Calculated properties

With RPBE on r2SCAN geometries, we obtain for Cu on Ta's site in amorphous TaB2 (mean over sites) (remark: not checked against measurements; a learned potential made the glass; some hops end in hardly any well; some hops differ from the host atom's; only 2 sites gave a value; sites were chosen for an easy hop of the host's atom) a vacancy-mechanism activation energy referenced to Ta self-diffusion, ΔE$_m$ − E$_b$ with E$_b$ positive for attraction of -1.91 eV.

With PBEsol on r2SCAN geometries, we obtain for V on Ta's site in amorphous Cu50Ta50 (mean over sites) (remark: the same calculation in r2SCAN missed its lab check; a learned potential made the glass; only 2 sites gave a value; sites were chosen for an easy hop of the host's atom) a vacancy-mechanism activation energy referenced to Ta self-diffusion, ΔE$_m$ − E$_b$ with E$_b$ positive for attraction of 0.42 eV.